First-principles data

Calculations on Pd$_3$AgTe$_6$ (space group #146) with r2SCAN+rVV10 yield an Im ε$_{inter}$ at ħω = 3 eV of 7.2 and an Im ε$_{inter}$ at ħω = 5 eV of 4.9.

With DFT (r2SCAN), we obtain for Au$_4$Ba$_2$Ge$_3$Sb (space group #115) an Im ε$_{inter}$ at ħω = 0.5 eV of 69, an Im ε$_{inter}$ at ħω = 0.75 eV of 39, an Im ε$_{inter}$ at ħω = 1 eV of 28, an Im ε$_{inter}$ at ħω = 1.25 eV of 18, an Im ε$_{inter}$ at ħω = 1.5 eV of 15 and an Im ε$_{inter}$ at ħω = 2 eV of 12.

Calculations on Pt5Cu4Zn (space group P4/mmm) with DFT (r2SCAN) yield an Im ε$_{inter}$ at ħω = 0.5 eV of 57, an Im ε$_{inter}$ at ħω = 0.75 eV of 36, an Im ε$_{inter}$ at ħω = 1 eV of 29, an Im ε$_{inter}$ at ħω = 1.25 eV of 26, an Im ε$_{inter}$ at ħω = 1.5 eV of 21 and an Im ε$_{inter}$ at ħω = 2 eV of 14.

Calculations on La2Rh2Zn3 (space group C2/m) with DFT (r2SCAN) yield an Im ε$_{inter}$ at ħω = 0.5 eV of 42, an Im ε$_{inter}$ at ħω = 0.75 eV of 35, an Im ε$_{inter}$ at ħω = 1 eV of 36, an Im ε$_{inter}$ at ħω = 1.25 eV of 29, an Im ε$_{inter}$ at ħω = 1.5 eV of 21 and an Im ε$_{inter}$ at ħω = 2 eV of 17.

Calculations on NiLaSb$_3$ (space group #57) with DFT (r2SCAN) yield an Im ε$_{inter}$ at ħω = 3 eV of 13 and an Im ε$_{inter}$ at ħω = 5 eV of 9.1.

With DFT (r2SCAN), we obtain for Pd$_4$YP$_2$ (space group #65) an Im ε$_{inter}$ at ħω = 0.5 eV of 61, an Im ε$_{inter}$ at ħω = 0.75 eV of 46, an Im ε$_{inter}$ at ħω = 1 eV of 30, an Im ε$_{inter}$ at ħω = 1.25 eV of 27, an Im ε$_{inter}$ at ħω = 1.5 eV of 21 and an Im ε$_{inter}$ at ħω = 2 eV of 15.

Calculations on Ir$_2$B (space group #43) with DFT (r2SCAN) yield an Im ε$_{inter}$ at ħω = 3 eV of 17 and an Im ε$_{inter}$ at ħω = 5 eV of 11.

Calculations on Au$_4$AgMg$_2$Y (space group #166) with DFT (r2SCAN) yield an Im ε$_{inter}$ at ħω = 3 eV of 9.1 and an Im ε$_{inter}$ at ħω = 5 eV of 4.0.